TiPdCuIn (F4̄3m); DFT-PBEsol; stiffness matrix element C44: 81.44 GPa; Drude plasma energy ħω_p averaged over directions: 3.169 eV; ρ × λ (directional average): 17.84 10⁻¹⁶ Ω m²; ν_H: 0.388
BaPdIn (P6̄m2); PET-MAD-S 1.6 (machine-learned potential); stiffness matrix element C44: 18.38 GPa; ν_H: 0.403
CdB2GeO6 (R-3); SevenNet-0 (machine-learned potential); stiffness matrix element C44: 38.31 GPa; ν_H: 0.304; speed of sound (longitudinal, polycrystalline): 6.588 km/s; polycrystalline transverse sound velocity: 3.493 km/s; elastic Debye temperature θ_D: 537.4 K
K2AsF5 (I4mm); PET-MAD-S 1.6 (machine-learned potential); stiffness matrix element C44: 6.15 GPa; ν_H: 0.341; speed of sound (longitudinal, polycrystalline): 3.288 km/s; polycrystalline transverse sound velocity: 1.615 km/s; elastic Debye temperature θ_D: 211.2 K
Rb2InBiI6 (R3); PET-OMAD-S (machine-learned potential); stiffness matrix element C44: 7.92 GPa; ν_H: 0.328; speed of sound (longitudinal, polycrystalline): 2.084 km/s; polycrystalline transverse sound velocity: 1.055 km/s; elastic Debye temperature θ_D: 97.97 K
Sc₂MnNiAu₈ (I4/mmm); PET-OMat-S (machine-learned potential); stiffness matrix element C44: 35.65 GPa; ν_H: 0.398; speed of sound (longitudinal, polycrystalline): 3.337 km/s; polycrystalline transverse sound velocity: 1.372 km/s; elastic Debye temperature θ_D: 177.8 K
SnGeHfO₆ (P312); MACE-MPA-0+D3(BJ) (machine-learned potential); stiffness matrix element C44: 116.4 GPa; ν_H: 0.270; speed of sound (longitudinal, polycrystalline): 6.474 km/s; polycrystalline transverse sound velocity: 3.634 km/s; elastic Debye temperature θ_D: 537.1 K
B₄N₂PAs (P3m1); PET-OMat-S (machine-learned potential); stiffness matrix element C44: 138.8 GPa; ν_H: 0.214; Vickers hardness H_V from an empirical formula: 20.69 GPa; speed of sound (longitudinal, polycrystalline): 9.777 km/s; polycrystalline transverse sound velocity: 5.896 km/s; elastic Debye temperature θ_D: 922.0 K
IrNi₂MgB (P4/mmm); PET-OMat-S (machine-learned potential); stiffness matrix element C44: 64.69 GPa; ν_H: 0.292; speed of sound (longitudinal, polycrystalline): 5.583 km/s; polycrystalline transverse sound velocity: 3.028 km/s; elastic Debye temperature θ_D: 435.5 K
In2GeS (I-42d); DFT-PBEsol; stiffness matrix element C44: 28.77 GPa; maximum phonon frequency at Γ (simulation cell): 241.7 cm⁻¹; ν_H: 0.316; speed of sound (longitudinal, polycrystalline): 3.927 km/s; polycrystalline transverse sound velocity: 2.035 km/s; elastic Debye temperature θ_D: 224.8 K
InSnSb (P6₃mc); DFT-HSE06; stiffness matrix element C44: 30.73 GPa; ν_H: 0.255; speed of sound (longitudinal, polycrystalline): 3.166 km/s; polycrystalline transverse sound velocity: 1.815 km/s; elastic Debye temperature θ_D: 193.6 K
MgAgCu₂ (I4/mmm); MACE-MPA-0 (machine-learned potential); stiffness matrix element C44: 57.42 GPa; ν_H: 0.324; speed of sound (longitudinal, polycrystalline): 4.293 km/s; polycrystalline transverse sound velocity: 2.189 km/s; elastic Debye temperature θ_D: 296.2 K
MgRuIrGa (F-43m); DFT-PBEsol; stiffness matrix element C44: 118.4 GPa; Drude plasma energy ħω_p averaged over directions: 6.846 eV; ρ × λ (directional average): 6.137 10⁻¹⁶ Ω m²; ν_H: 0.306; speed of sound (longitudinal, polycrystalline): 5.170 km/s; polycrystalline transverse sound velocity: 2.733 km/s
VRu2Si (P4/mmm); PET-MAD-S 1.6 (machine-learned potential); stiffness matrix element C44: 115.8 GPa; ν_H: 0.291; speed of sound (longitudinal, polycrystalline): 6.429 km/s; polycrystalline transverse sound velocity: 3.492 km/s; elastic Debye temperature θ_D: 495.4 K
Ti₂AgAl₃ (P3m1); EAM (force field); stiffness matrix element C44: 18.47 GPa; ν_H: 0.368; speed of sound (longitudinal, polycrystalline): 4.966 km/s; polycrystalline transverse sound velocity: 2.268 km/s; elastic Debye temperature θ_D: 294.7 K
CdIrZn₂ (I4̄m2); PET-OMat-S (machine-learned potential); stiffness matrix element C44: 57.19 GPa; ν_H: 0.386